Computed values

amorphous-phase InGaZnO$_4$, In atom (neighbours O at 2.10, 2.12, 2.16, 2.19, 2.22 and 2.39 Å; nearest metal In at 3.21 Å), quenched structure 2, no defects / r2SCAN meta-GGA (remark: not checked against measurements; a learned potential made the glass) / initial-state ΔBE(In 1s) vs. the In mean in the defect-free film -0.15 eV